Calculated properties

HSE06 with spin–orbit coupling run on AgCu2PS4 (I-42m), holes finished: absolute Seebeck coefficient S(T = 300 K) at doping level N = 1e+18 cm⁻³ = 688 uV/K, absolute Seebeck coefficient S(T = 300 K) at doping level N = 1e+19 cm⁻³ = 490 uV/K, absolute Seebeck coefficient S(T = 300 K) at doping level N = 1e+20 cm⁻³ = 299 uV/K, absolute Seebeck coefficient S(T = 300 K) at doping level N = 1e+21 cm⁻³ = 135 uV/K
r2SCAN+rVV10 run on Ba8SbP4 (C2/m) finished: Drude plasma energy ħΩ_p = 0.71 eV, Fermi velocity v_F (rms) = 2.38 ×10⁵ m/s, resistivity–mean free path product (ρλ) = 245 ×10⁻¹⁶ Ω m², ω_p,min = 0.16 eV, largest intraband plasma frequency = 1.18 eV, ρλ along the most favorable axis = 91.5 ×10⁻¹⁶ Ω m²